Simulation summary

Task: estimate the DFT-HSE06 result for Sn on Zn's site near the interface of amorphous Al2O3 on ZnO(11-20) (z = 2.3 Å into ZnO, with z = 0 at interface 1) (remark: one site in one model; one charge is only metastable; this method missed its lab check).
Answer: +2/+1 CTL relative to the ZnO VBM 2.62 eV, +2/0 CTL relative to the ZnO VBM 2.58 eV and +1/0 CTL relative to the ZnO VBM 2.53 eV